[r2SCAN] ScAuAl (P-62m): ε″ (interband, 0.5 eV) = 14, ε″ (interband, 0.75 eV) = 21, ε″ (interband, 1 eV) = 31, ε″ (interband, 1.25 eV) = 42, ε″ (interband, 1.5 eV) = 29, ε″ (interband, 2 eV) = 19
[r2SCAN] Fe3GaAl2 (Pmmm): number of electrons in occupied 3p states per Al atom = 2.4, centroid of the occupied Al 3p PDOS (EF = 0) = -4.19 eV